First-principles data

[TASK] interstitial O near the interface of orthorhombic Hf0.5Zr0.5O2(100) on amorphous SiO2, 4.4 Å into the amorphous SiO2 from interface 1, bonded to 2 Si at charge 0, bonded to 2 Si at charge -2 (remark: one site in one model; the defect moves or rebonds away from this site; not converged with the cell's size; its depth differs with its charge; the same calculation in HSE06 missed its lab check): E(-1/-2) − Ev, orthorhombic Hf0.5Zr0.5O2 = 4.48 eV
[r²SCAN] O vacancy plus N close to the interface between orthorhombic-phase Hf0.5Zr0.5O2(100) and amorphous Al2O3, distance from interface 1 into the amorphous Al2O3: 0.0 Å (remark: one site in one model; the same calculation in HSE06 missed its lab check): E(+2/+1) − Ev, orthorhombic Hf0.5Zr0.5O2 = 1.09 eV, E(+1/0) − Ev, orthorhombic Hf0.5Zr0.5O2 = 1.44 eV, E(0/-1) − Ev, orthorhombic Hf0.5Zr0.5O2 = 1.74 eV